Calculated properties

When the reaction 2 Ni(iPr-dad)2(g) + 3 AlI3(g) → Ni2Al3(s) + 8 CH3CCH(g) + 8 HCN(g) + 15/2 H2(g) + 9 HI(g) (iPr-dad: 1,4-diisopropyl-1,4-diazabutadiene) is calculated with RPBE//rev-vdW-DF2 (remark: this method missed its lab check, putting depositions too far uphill), the reaction energy (electronic) is 31.40 eV, the Gibbs reaction energy at 200 °C, all gases at 1 bar each is 6.96 eV, the Gibbs reaction energy at 300 °C, all gases at 1 bar each is 2.74 eV and the Gibbs reaction energy at 400 °C, all gases at 1 bar each is -1.50 eV.
When the reaction 1/2 [Cu(Me-amd)]2(g) + 7/6 [AlCl3]2(g) + 7/2 H2(g) → CuAl2(s) + 1/3 AlH2(Me-amd)(g) + 2/3 CH3CHNCH3(g) + 2/3 HCN(g) + 7 HCl(g) (Me-amd: N,N'-dimethylacetamidinate) is calculated with RPBE//rev-vdW-DF2 (remark: this method missed its lab check, putting depositions too far uphill), the reaction energy (electronic) is 7.66 eV, the Gibbs reaction energy at 200 °C, all gases at 1 bar each is 4.78 eV, the Gibbs reaction energy at 300 °C, all gases at 1 bar each is 4.22 eV and the Gibbs reaction energy at 400 °C, all gases at 1 bar each is 3.67 eV.